Calculated properties

[HSE06+D3(BJ)] triclinic H3CdSBr3 in P1: calculated bandgap energy = 3.61 eV
[PET-OMat-S+D3(BJ) (machine-learned potential)] Cd5Mg2STe6 in Cm: K0 = 41 GPa
[PET-OMat-S (machine-learned potential)] cubic SrCd5 in F-43m: minimum optical phonon frequency ω_min at the Γ point (imaginary modes negative) = 36.02 cm^-1
[DFT-r2SCAN] orthorhombic CsPo in Pbam: hole effective mass (harmonic mean over directions) = 0.570 m_0